Q: What does DFT (r2SCAN) give for Tl$_{2}$YBiS$_{4}$ (thallium yttrium bismuth sulfide) (P2/m, no. 10)?
A: The formation energy per atom is -1.1 eV/atom.

Task: estimate the r2SCAN+rVV10 result for BaMg$_{2}$Cu$_{3}$ intermetallic (P4/mmm, no. 123).
Answer: formation energy per atom 0.1 eV/atom

Q: What does SevenNet-0+D3(BJ) (machine-learned potential) give for C$_{6}$H$_{6}$Ga$_{2}$F$_{2}$O$_{4}$ (P$\bar{1}$, no. 2)?
A: The formation energy per atom is -0.8 eV/atom.

Task: estimate the DFT-PBEsol result for TiTcNiAl intermetallic (F$\bar{4}$3m, no. 216).
Answer: formation energy per atom -0.5 eV/atom

Q: What does DFT-PBEsol give for In$_{2}$PbZrO$_{6}$ (indium lead zirconium oxide) (R3, no. 146)?
A: The formation energy per atom is -2.0 eV/atom.

Q: What does r2SCAN+SOC give for PbCu$_{2}$Hf$_{2}$SiAs$_{2}$ (P$\bar{4}$m2, no. 115)?
A: The formation energy per atom is -0.3 eV/atom.

Q: What does DFT-PBEsol give for GaInCo$_{2}$Ir$_{2}$Hf$_{2}$ (P$\bar{4}$m2, no. 115)?
A: The formation energy per atom is -0.5 eV/atom.

Q: What does DFT-PBEsol give for ZnZrF$_{6}$ (zinc zirconium fluoride) (P$\bar{3}$1c, no. 163)?
A: The formation energy per atom is -3.2 eV/atom.

Q: What does optPBE-vdW give for Ga4Al4N5As3 (P3m1)?
A: The formation energy per atom is -0.5 eV/atom.

Task: estimate the DFT (r2SCAN) result for Cu2I4BrCl (Pm).
Answer: formation energy per atom -0.4 eV/atom

Task: estimate the DFT (LDA) result for Pb$_{3}$SnSe$_{4}$ (lead tin selenide) (C2/m, no. 12) (remark: doubtful: it includes the strain energy of another functional's geometry).
Answer: formation energy per atom -0.5 eV/atom

Task: estimate the r2SCAN+SOC result for ScAlSi$_{2}$ (scandium aluminum silicide) (P$\bar{3}$m1, no. 164).
Answer: formation energy per atom -0.4 eV/atom

Task: estimate the r2SCAN+rVV10 result for CoCu$_{11}$ intermetallic (C2/m, no. 12).
Answer: formation energy per atom 0.0 eV/atom

Q: What does DFT-PBEsol give for SrIr$_{2}$O$_{6}$ (strontium iridium oxide) (P$\bar{3}$1m, no. 162) (remark: doubtful)?
A: The formation energy per atom is -1.3 eV/atom.

Q: What does DFT-PBEsol give for Fe$_{3}$CoPtNi intermetallic (P4mm, no. 99)?
A: The formation energy per atom is 0.0 eV/atom.

Task: estimate the DFT (r2SCAN) result for YOs$_{2}$Ge$_{2}$ (yttrium osmium germanide) (I4/mmm, no. 139).
Answer: formation energy per atom -0.4 eV/atom